DFT results

## F2 on the α-cristobalite SiO2(101) facet with 4.9 Si–CH3 moieties per nm², coverage 0.61 per nm², reacted: split into CH3F (with CH3 from the surface, unbound) and F (on Si), 1 F-F bond opened
RPBE-D3//r2SCAN+rVV10 results
remark: not checked against measurements; other products may be lower
energy of reactive adsorption from the gas phase, negative for exothermic adsorption: -5.99 eV

## amorphous gallium-zinc oxide (1:1 Ga:Zn), Zn atom (bonded to 4 O; 2.45 Å from the defect) at interstitial H (charge +1; as a hydroxyl; nearest metals Zn at 2.4 Å, Zn at 2.4 Å, Zn at 2.5 Å, Ga at 2.6 Å and Ga at 2.7 Å)
LAK on r2SCAN geometries results
remark: such values missed their lab check; a learned potential made the glass; includes a lasting rearrangement of the glass
nuclear quadrupole coupling constant C_Q of ⁶⁷Zn: 15.2 MHz

## the gas-phase reaction SiCl3(OMe) → SiCl3 + OMe
CCSD(T)//PBE0-D3(BJ) results
remark: not checked against measurements
BDE_298: 496.0 kJ mol⁻¹

## cubic Cu [Fm-3m], Ta-O pair (Ta on Cu's site and interstitial O), supercell of 108 sites, pair distance 1.91 Å, 4 shared host neighbours, O with 5 neighbouring Cu
DFT (r2SCAN) results
remark: not checked against measurements
E_b (positive if bound): 1.006 eV

## a shorted capacitor of wurtzite Al0.67Sc0.33N (0001) between Pt(111) electrodes, 8 cation planes thick, ordered alloy with zigzag chains of the rarer cation, fcc Pt strained to fit the film, abrupt single-domain model, with 1/3 N removed for each outermost cation at its top interface, polarized toward the top interface, at the interface that the polarization points away from
r2SCAN+rVV10 results
remark: not checked against measurements
areal density of Al(film)–Pt(electrode) contacts: 21.7 per nm²
shortest Al(film)–Pt(electrode) distance: 2.99 Å
mean contact distance between the film's aluminum and the electrode's platinum atoms: 3.03 Å

## GaN(0001) with 3/4 ML of Cl (1 ML = one per top-layer Ga atom), surface Cl atom (bonded to Ga; level with the surface's top heavy atom; one of 3 alike)
r2SCAN+rVV10 results
remark: the slab has an unscreened polarization field
internuclear distance of the chlorine-gallium bond: 2.17 Å

## a 5-layer stack of MoS2 in AbA CaC BcB CbC BcB stacking, sites lettered from the bottom, anions in capitals
r2SCAN+rVV10 results
out-of-plane distance between the interfacial atomic planes of layers 1 and 2 from the bottom: 3.099 Å
out-of-plane distance between the interfacial atomic planes of layers 2 and 3 from the bottom: 3.090 Å
out-of-plane distance between the interfacial atomic planes of layers 3 and 4 from the bottom: 3.111 Å
out-of-plane distance between the interfacial atomic planes of layers 4 and 5 from the bottom: 3.119 Å

## cluster of 4 Pt atoms on W(110), most stable cluster geometry obtained, surface reaction not included
RPBE results
remark: the same calculation in r2SCAN+rVV10 missed its lab check
average adatom–adatom binding energy per atom of the cluster, isolated-adatom reference (positive = attractive): 0.05 eV
adatom detachment energy (one atom, final state an isolated adatom): 0.12 eV
energy per metal atom referenced to the bulk phase of the metal: -1.10 eV
cohesive energy per atom of the adsorbed cluster, including its bonding to the surface, vs. free atoms (positive = bound): 5.93 eV
ΔE of fission into supported clusters of size 2 and 2: 0.25 eV

## electron-induced dipolar dissociation of gaseous ZnI2 into I⁻ and ZnI⁺
r2SCAN-D4//ωB97X-D3(BJ) results
remark: not checked against measurements
thermochemical onset at 0 K: 8.67 eV

## e + ZnHI → I + ZnH+ + 2e (dissociative ionization, gas phase)
r2SCAN-D4//ωB97X-D3(BJ) results
remark: not checked against measurements
thermochemical onset at 0 K: 11.50 eV

## CH3CH2CH2 on the mixed aluminum/scandium-terminated Al3Sc (111) surface
RPBE//rev-vdW-DF2 results
remark: the same calculation in rev-vdW-DF2 missed its lab check
E_f (vs. CH4(g), H2(g)): 2.45 eV

## cubic AlSb [F-43m], B interstitial defect, under the most favourable growth conditions for the dopant, Δμ_B = 0 eV relative to the elemental phase
r2SCAN+rVV10 with HSE06 band edges results
remark: a lower state may be missing; the guest may have taken a host atom's site; not checked against measurements
defect formation energy of the +1 charge state for E_F at the valence band edge: 3.39 eV